At the r²SCAN+rVV10 level, the reaction Zr-O + H2 → Zr-H + H-O of one molecule with one Zr-O bond in amorphous ZrO2 (at one 2.16 Å bond picked for a low product, with the attacked Zr bonded to 6 O, and the leaving O to 3 Zr at angles of 101° and 102° to the bond, at the transition state) (remark: a learned potential made the glass; other bonds change too; the attacked bond doesn't fully break) shows an atoms-in-molecules (AIM) charge on the Zr undergoing attack of 2.65 e, a Bader effective charge of the departing O atom of -1.30 e, a Bader charge on the attacking H atom of the molecule of -0.31 e and a Bader charge on the transferred H atom of 0.27 e.

According to r²SCAN+rVV10, the reaction Zr-O + H2O → Zr-OH + H-O of one molecule with one Zr-O bond in vitreous ZrSiO$_4$ (at one 2.02 Å bond picked for a low product, with the attacked Zr bonded to 6 O, and the leaving O to 3 Zr at angles of 92° and 159° to the bond, before the molecule comes) (remark: a learned potential made the glass) has an atoms-in-molecules (AIM) charge on the Zr undergoing attack of 2.74 e and a Bader effective charge of the departing O atom of -1.25 e.